Simulation summary

orthorhombic ordered Ba0.5Sr0.5FCl [Imma], under uniaxial strain of -1% in the [010] direction by r²SCAN+D4 => hole mass (harmonic mean over directions) 1.924 m_e
monoclinic AlGa5P6 [Pm] by GGA-PBEsol => hole mass (harmonic mean over directions) 0.227 m_e